Compound	Space group	Case	Theory	Remark	Result
slab model of the orthorhombic Pca21 HfO2 (011) surface (free-standing, 8 cation layers)	-	c as the polar axis, O exchanged for F on the negative surface and F⁻ adsorbed on the positive surface, 3 of each per 1×2 cell of area 74 Å²	one-shot HSE06 on r2SCAN+rVV10 orbitals and geometries	this method missed its lab check; it may have no barrier to the lower form; only metastable; the k-mesh can miss a band edge	bulk-referenced IP on the positive side of the polarization 8.40 eV; bulk-based ionization potential (IP) of the negative polar face 7.78 eV
InGaZnO4 (amorphous, low density, 4.75 g/cm³)	-	Ga atom (bonded to 4 O at 1.81 to 1.93 Å), defect-free quenched configuration #1	LAK on r2SCAN geometries	such values missed their lab check; a learned potential made the glass	quadrupole interaction constant C_Q of the ⁷¹Ga nucleus 18.1 MHz
scandium trialuminide	Pm-3m	Mo diffusing by the vacancy mechanism, occupying the Al lattice site, associated with a missing Al atom	r2SCAN meta-GGA	-	Bader charge on Mo in the most stable configuration -1.31 e; magnetic moment of Mo in the lowest-energy state 0.0 μ_B; relaxation volume in the lowest-energy state 1.4 Å3; shortest Mo-Al distance in the lowest-energy state 2.78 angstrom; shortest Mo-Sc distance in the lowest-energy state 2.88 angstrom
zirconium monosilicide	Cmcm	Zr vacancy defect	LAK + defect scattering theory	not checked against measurements	isotropic average of the dilute-limit defect resistivity per at.% 54.6 μΩ cm per at.%
•Si≡Si3 defect near the Al2O3/Si(001) interface	-	depth 0.9 Å in the Si, upper (001) face against Al2O3, interface 1	HSE06 hybrid DFT	one site in one model; this method failed its lab check	disproportionation energy U_eff for 2 D^q → D^(q+1) + D^(q−1), q = 0 0.54 eV
LaPd2Ge2	I4/mmm	r2SCAN structure	r2SCAN + Boltzmann transport with a constant mean free path	this method missed its lab check	apparent carrier conc. n_Hall at 295 K (from magnitude of avg. RH) 8.35 ×10²² cm⁻³; μH/λ at 295 K (mean free path λ in nm) 0.606 cm²/(V s)
ruthenium metal	P6_3/mmc	freestanding 1.35 nm thick membrane with (11-20) surface orientation, made, thickness of 10 atomic planes	r2SCAN meta-GGA	not checked against measurements; magnetic here, unlike the bulk, perhaps spuriously	energy per atom relative to the bulk crystal at 0 K 0.443 eV atom⁻¹; (E − E_bulk)/A at 0 K (A the nominal surface area) 3.55 J/m^2
transition state of the gas-phase protolysis Ir(MeCp)(cod) + HCOOH → Ir(HCOO)(cod) + MeCpH	-	singlet path; MeCpH: 1-methylcyclopentadiene, cod: 1,5-cyclooctadiene	ωB97X-D3(BJ)	-	Ir-C distance (breaking bond) 2.29 angstrom; Mayer bond order (MBO) of the Ir–C bond being broken 0.80; H-O distance (breaking bond) 1.23 angstrom; Mayer bond order (MBO) of the H–O bond being broken 0.45; Ir-O distance (forming bond) 2.13 angstrom; BO_Mayer(Ir–O) of the forming bond 0.33
additional Cl atom in a-Ti35Si22N43	-	averaged over structural models, excluding tunneling	RPBE + harmonic transition-state theory on rescaled r2SCAN geometries and vibrations	not checked against measurements; a most stable site has a host atom moved to another place, and a lower one may have been missed; mostly host atoms move at a saddle, so the prefactor is poor; the glass itself settled at a site, which makes this unsure; the chain of hops may not join up in DFT; for H in metallic glasses such barriers are mostly above the measured ones; a learned potential made the glass; may be off by several orders of magnitude	base-10 logarithm of the diffusivity in m²/s at 25 °C -65.3; base-10 logarithm of the diffusivity in m²/s at 100 °C -53.6; base-10 logarithm of the diffusivity in m²/s at 400 °C -32.8
capture of a free electron by vapor-phase Ir(CO)2(NO) with dissociation to Ir(CO)2⁻ + NO	-	-	B2GP-PLYP-D3(BJ)//ωB97X-D3(BJ)	not checked against measurements	thermochemical threshold at 0 K -0.09 eV
W(110) with one top-layer W atom replaced by P	-	-	BEEF-vdW on rescaled rev-vdW-DF2 geometries	the same calculation in rev-vdW-DF2 missed its lab check on pure metals	ΔE for host + PH3(g) → host with P in place of one W + 3/2 H2(g) + W(s) -1.31 eV; segregation energy ΔE_seg referenced to a like site 4.4 Å beneath the surface (negative values favour this site) -2.51 eV
otherwise H-covered Si(110)	-	reaction Si2H6(g) → SiH3* + SiH3* (dissociative adsorption) at two bonded surface atoms (bare Ge and bare Ge), 1.25 nm² cell	transition-state theory on HSE06-D3(BJ)//r2SCAN+rVV10 with a CCSD(T) cluster correction	r2SCAN+rVV10 missed its lab check on barriers	log10 of the rate coefficient in s⁻¹ for crossing the barrier out of the adsorbed state at 800 °C 7.6; log10 of the rate coefficient in s⁻¹ for crossing the barrier out of the adsorbed state at 1000 °C 8.2